Q: What does hybrid DFT (HSE06) give for CaBeSbH [P3m1, No. 156]?
A: The calculated minimum direct band gap is 2.50 eV.

Q: What does hybrid DFT (HSE06) give for K2PtTe2 [Immm, No. 71]?
A: The calculated minimum direct band gap is 2.18 eV.

Task: estimate the hybrid DFT (HSE06) result for Rb2Te [P63/mmc, No. 194].
Answer: calculated minimum direct band gap 2.18 eV

Task: estimate the hybrid DFT (HSE06) result for Cd2OTe [I-42d].
Answer: calculated minimum direct band gap 0.65 eV

Q: What does hybrid DFT (HSE06) give for BeZnSi2P4 [I-4, No. 82]?
A: The calculated minimum direct band gap is 1.97 eV.

Task: estimate the hybrid DFT (HSE06) result for MgBeSi2P4 [I-4, No. 82].
Answer: calculated minimum direct band gap 1.97 eV

Task: estimate the hybrid DFT (HSE06) result for BaCa2Sb2 [P-3m1].
Answer: calculated minimum direct band gap 2.15 eV and calculated band gap with SOC 1.62 eV

Task: estimate the hybrid DFT (HSE06) result for SrAl2Sb2O7 [R-3, No. 148].
Answer: calculated minimum direct band gap 4.77 eV

Q: What does DFT (r2SCAN) give for Mg3MoN4 [Pmn21, No. 31]?
A: The calculated minimum direct band gap is 3.52 eV.

Task: estimate the hybrid DFT (HSE06) result for Ba2NbO3N [Cmcm, No. 63].
Answer: calculated minimum direct band gap 1.51 eV

Task: estimate the hybrid DFT (HSE06) result for KMgBO3 [P213, No. 198].
Answer: calculated minimum direct band gap 6.37 eV

Task: estimate the hybrid DFT (HSE06) result for beta-Mg2P2O7.
Answer: calculated minimum direct band gap 7.76 eV

Q: What does hybrid DFT (HSE06) give for monoclinic YO(OH)?
A: The calculated minimum direct band gap is 5.84 eV.

Q: What does hybrid DFT (HSE06) give for Li2CN2 [I4/mmm, No. 139]?
A: The calculated minimum direct band gap is 4.92 eV.

Q: What does hybrid DFT (HSE06) give for elpasolite Rb2NaInF6?
A: The calculated minimum direct band gap is 7.80 eV.

Q: What does hybrid DFT (HSE06) give for Na5SiP3 [P21/c, No. 14]?
A: The calculated minimum direct band gap is 2.09 eV.